Task: estimate the MACE-MPA-0 (machine-learned potential) result for PbTiAlSnO6 in Pm (remark: doubtful: it relaxed to a cell whose proportions differ from the given one's by over 8%).
Answer: speed of sound (shear waves, polycrystal) 2.544 km/s and Debye temperature Θ_D from the average sound velocity 356.8 K

Q: What does MACE-MPA-0+D3(BJ) (machine-learned potential) give for SnGe2SiTe5S3 in P1?
A: The speed of sound (shear waves, polycrystal) is 1.584 km/s and the Debye temperature Θ_D from the average sound velocity is 171.0 K.

Task: estimate the PET-OMat-S (machine-learned potential) result for the Y-Fe-In-Ga compound Y4Fe4InGa in C2/m.
Answer: speed of sound (shear waves, polycrystal) 2.347 km/s and Debye temperature Θ_D from the average sound velocity 286.3 K

Task: estimate the PBEsol result for Ca2PdPtO6 in P312.
Answer: speed of sound (shear waves, polycrystal) 2.789 km/s and Debye temperature Θ_D from the average sound velocity 390.3 K

Task: estimate the SevenNet-0 (machine-learned potential) result for Sc2Zr2SeS5 in Pm.
Answer: speed of sound (shear waves, polycrystal) 2.605 km/s and Debye temperature Θ_D from the average sound velocity 302.4 K

Task: estimate the r2SCAN result for BaSr3Cu2As2O2 in Pm.
Answer: speed of sound (shear waves, polycrystal) 2.599 km/s and Debye temperature Θ_D from the average sound velocity 306.2 K

Q: What does PBEsol give for Ca2GeS4 in Fddd?
A: The speed of sound (shear waves, polycrystal) is 2.637 km/s and the Debye temperature Θ_D from the average sound velocity is 303.8 K.

Q: What does PET-OMAD-S (machine-learned potential) give for Hf9Ti3Ga4N2 (hafnium titanium gallium nitride) in I4mm?
A: The speed of sound (shear waves, polycrystal) is 2.044 km/s and the Debye temperature Θ_D from the average sound velocity is 265.9 K.

Q: What does PBEsol give for the Zr-Nb-Bi compound Zr6NbBi in Amm2?
A: The speed of sound (shear waves, polycrystal) is 1.768 km/s and the Debye temperature Θ_D from the average sound velocity is 213.2 K.

Task: estimate the SG4 result for BaSrZrTaO6 in F-43m.
Answer: speed of sound (shear waves, polycrystal) 3.511 km/s and Debye temperature Θ_D from the average sound velocity 485.9 K

Q: What does r2SCAN give for the Hf-W-Al-Ga compound Hf2WAl2Ga in C2/m?
A: The speed of sound (shear waves, polycrystal) is 3.103 km/s and the Debye temperature Θ_D from the average sound velocity is 396.0 K.

Task: estimate the r2SCAN result for Ag2SnGeSi2P6 in P1.
Answer: speed of sound (shear waves, polycrystal) 2.951 km/s and Debye temperature Θ_D from the average sound velocity 355.8 K

Q: What does SevenNet-l3i5 (machine-learned potential) give for the Fe-Pd-Co-Ni compound Fe6Pd8CoNi in Cmmm?
A: The speed of sound (shear waves, polycrystal) is 2.576 km/s and the Debye temperature Θ_D from the average sound velocity is 359.5 K.

Q: What does HSE06 give for the Sc-Co-Rh-Sn compound Sc2CoRh3Sn2 in Fmmm?
A: The speed of sound (shear waves, polycrystal) is 2.742 km/s and the Debye temperature Θ_D from the average sound velocity is 362.9 K.

Task: estimate the PBEsol result for BiGaO3 in Pnma.
Answer: speed of sound (shear waves, polycrystal) 2.818 km/s and Debye temperature Θ_D from the average sound velocity 414.2 K

Q: What does PET-OMAD-S (machine-learned potential) give for Hf2CuAuZn8 in Immm?
A: The speed of sound (shear waves, polycrystal) is 1.823 km/s and the Debye temperature Θ_D from the average sound velocity is 247.8 K.

Q: What does PBEsol give for AgSnInSe3 (silver tin indium selenide) in Cmcm?
A: The speed of sound (shear waves, polycrystal) is 1.672 km/s and the Debye temperature Θ_D from the average sound velocity is 192.2 K.

Task: estimate the LDA result for the Nb-Co-Ni-Ag compound NbCo2Ni2Ag in Imm2 (remark: doubtful).
Answer: speed of sound (shear waves, polycrystal) 3.320 km/s and Debye temperature Θ_D from the average sound velocity 484.8 K

Q: What does PBEsol give for the Fe-Co-Ni compound Fe5CoNi4 in P4/mmm?
A: The speed of sound (shear waves, polycrystal) is 3.300 km/s and the Debye temperature Θ_D from the average sound velocity is 497.0 K.

Task: estimate the PET-OMat-S (machine-learned potential) result for the Ti-Rh-Ni-Pd compound Ti6Rh8NiPd in I4/mmm.
Answer: speed of sound (shear waves, polycrystal) 2.425 km/s and Debye temperature Θ_D from the average sound velocity 332.6 K

Task: estimate the LDA result for Ba2SnGe (barium tin germanide) in Amm2.
Answer: speed of sound (shear waves, polycrystal) 1.774 km/s and Debye temperature Θ_D from the average sound velocity 182.0 K

Q: What does MACE-MPA-0 (machine-learned potential) give for KYSiSe3S in P2_1?
A: The speed of sound (shear waves, polycrystal) is 1.810 km/s and the Debye temperature Θ_D from the average sound velocity is 196.8 K.

Task: estimate the PBEsol result for the Sr-Li-Pd compound Sr3LiPd3 in Cmcm.
Answer: speed of sound (shear waves, polycrystal) 1.885 km/s and Debye temperature Θ_D from the average sound velocity 216.2 K

Q: What does PBEsol give for InGaLu2O6 (indium gallium lutetium oxide) in C2/m?
A: The speed of sound (shear waves, polycrystal) is 3.019 km/s and the Debye temperature Θ_D from the average sound velocity is 448.8 K.

Task: estimate the r2SCAN result for Hf4Ta4GaSi3 in P2.
Answer: speed of sound (shear waves, polycrystal) 3.136 km/s and Debye temperature Θ_D from the average sound velocity 398.9 K

Task: estimate the r2SCAN result for Ga2AlAsTe2S in Cm.
Answer: speed of sound (shear waves, polycrystal) 2.355 km/s and Debye temperature Θ_D from the average sound velocity 258.5 K

Task: estimate the PBEsol result for double perovskite La2NiPtO6.
Answer: speed of sound (shear waves, polycrystal) 2.520 km/s and Debye temperature Θ_D from the average sound velocity 367.0 K

Q: What does PBEsol give for Ag2CdSiSSe3 in Cm?
A: The speed of sound (shear waves, polycrystal) is 1.723 km/s and the Debye temperature Θ_D from the average sound velocity is 200.6 K.

Task: estimate the PET-OMAD-S (machine-learned potential) result for Ag2Zn2AlGaSe6 in P1.
Answer: speed of sound (shear waves, polycrystal) 1.996 km/s and Debye temperature Θ_D from the average sound velocity 232.5 K

Q: What does PBEsol give for the Co-Au-Ag-In compound CoAu2AgIn in P3m1?
A: The speed of sound (shear waves, polycrystal) is 1.363 km/s and the Debye temperature Θ_D from the average sound velocity is 175.8 K.

Task: estimate the PET-OMat-S (machine-learned potential) result for the Ca-La-Ag-Au compound CaLa2Ag5Au in Amm2.
Answer: speed of sound (shear waves, polycrystal) 1.306 km/s and Debye temperature Θ_D from the average sound velocity 150.4 K

Task: estimate the bond-order (force field) result for Cd6Te5Se in I222 (remark: doubtful: it relaxed to a cell whose proportions differ from the given one's by over 8%).
Answer: speed of sound (shear waves, polycrystal) 1.597 km/s and Debye temperature Θ_D from the average sound velocity 174.3 K